[r2SCAN] V3W4Mo (P4/mmm): resistivity times mean free path along worst axis = 9.56 ×10⁻¹⁶ Ω m²
[r2SCAN] CoFeAlSe4 (P4122): volume = 19.6 Å³/atom
[r2SCAN] tetragonal intermetallic Ba2Zn3AlSn4 (P-4m2): states at the Fermi level per eV per atom of its element (Ba 5d) = 0.16, states at the Fermi level per eV per atom of its element (Zn 3d) = 0.006, states at the Fermi level per eV per atom of its element (Al 3p) = 0.12, states at the Fermi level per eV per atom of its element (Sn 5s) = 0.040, states at the Fermi level per eV per atom of its element (Sn 5p) = 0.24
[r2SCAN] tetragonal calcium lanthanum iridium silicide CaLaIr4Si4 (P4/mmm): nearest neighbours (Ir–Si) = 2.39 Å, nearest neighbours (Ca–Si) = 3.16 Å, nearest neighbours (La–Si) = 3.21 Å
[r2SCAN] LaPd5Si2 (Immm): width of hyperbolic range = 0.00 eV, mean interband ε2 from 800 to 2500 nm = 40
[r2SCAN] monoclinic Ti6ON5 (C2/m): width of hyperbolic range = 0.00 eV, mean interband ε2 from 800 to 2500 nm = 46
[r2SCAN] ZrMn2Al5 (I4/mmm): permittivity at 633 nm (ε1) = 3.8, permittivity at 633 nm (ε2) = 25
[r2SCAN] monoclinic intermetallic Ti2Ta2Mo (C2/m): colour CIELAB (L*) = 78, colour CIELAB (a*) = 2, colour CIELAB (b*) = 2, colour CIELAB (C*) = 3
[r2SCAN] orthorhombic intermetallic Sr6MgCu (Amm2): magnetic moment = 0.04 μB/atom
[r2SCAN] La2AgIn8 (P4/mmm): field gradient Vzz (La) = 0.00 ×10²¹ V/m², field gradient Vzz (Ag) = -0.55 ×10²¹ V/m², field gradient's asymmetry (Ag) = 0.00
[r2SCAN] tetragonal intermetallic Ca2Rh4GaSn3 (P-4m2): states at Fermi level with spin-orbit coupling = 0.47 per eV per atom
[r2SCAN] rhombohedral Sc5PTe4 (R-3m): unscreened plasma energy of free electrons = 3.14 eV, least unscreened plasma energy over polarisations = 2.38 eV, lowest plasmon = 16.82 eV, sunlight absorbed by an opaque piece = 56 %, daylight through a 10 nm film = 60 %, width of hyperbolic range = 0.00 eV